When W₂MgCaO₈ [I4̄] is calculated with r²SCAN, the static dielectric constant is 19.3.